Computed values

Q: What does DFT-r2SCAN give for TiV3Co4Ge4 (Pm)?
A: The density is 7.853 g/cm³, the mean distance to the nearest neighbour is 2.387 Å, the lattice constant a is 6.059 Å, the lattice constant b is 3.669 Å, the lattice constant c is 6.915 Å and the β of the conventional cell is 90.42 °.

Q: What does DFT-r2SCAN give for 4H-silicon carbide (P6₃mc) (initial structure: P63mc, variant 2)?
A: The density is 3.222 g/cm³, the mean distance to the nearest neighbour is 1.884 Å, the lattice constant a is 3.078 Å, the lattice constant c is 10.08 Å and the shortest distance from Si to another atom is 1.883 Å.
In experiments on it, the density is 3.22 g/cm³ (4H, 298 K, from lattice parameters) and a = 3.08 Å (4H, may contain about 1 at% Al, X-ray diffraction).